Computed values

rhombohedral NiCoFe₂ [R3m] / HISS / computed band gap 0.00 eV